Computed values

Task: estimate the PBE result for a neutral Zn vacancy (V_Zn) (site 1 of 2) in trigonal ordered Mg0.25Cd0.25Zn0.5S (space group P3m1, No. 156) (32 atoms/cell) (remark: doubtful: the moment doesn't fit the electron count, so bands are partly filled on this k-mesh).
Answer: computed largest energy gap near the Fermi level 1.607 eV and computed ε(lowest unoccupied) − ε(highest occupied) 0.000 eV

Q: What does PBE0 give for monoclinic MgZn5O6 (space group Cm, No. 8)?
A: The computed largest energy gap near the Fermi level is 3.596 eV and the computed ε(lowest unoccupied) − ε(highest occupied) is 3.596 eV.

Q: What does PBE give for cubic VNiSi (space group F-43m, No. 216) (remark: without LO-TO splitting)?
A: The top zone-centre optical mode is 322 cm⁻¹.

Q: What does PBE+D3(BJ) give for a 2D form of monoclinic TiSn2SSe5 (space group Cm, No. 8) (2 ML)?
A: The density of electronic states g(E) within roughly 0.2 eV on either side of the Fermi level is 0.236 states/eV per atom.

Q: What does PBE give for a 2D form of monoclinic MoReS4 (space group C2/m, No. 12) (1-layer slab) (remark: doubtful: it includes the strain energy of another functional's geometry)?
A: The formation energy is -0.63 eV/atom.

Task: estimate the PBE+D3(BJ) result for tetragonal Pt3Te2 (space group I4/mmm, No. 139).
Answer: incompressibility 72 GPa

Q: What does PBEsol give for TaVC2 (space group Pmm2)?
A: The net magnetization is 0.00 μB/atom.

Q: What does PET-OMat-S (machine-learned potential) give for orthorhombic Mg2InSn (space group Cmmm, No. 65)?
A: The formation energy is -0.12 eV/atom.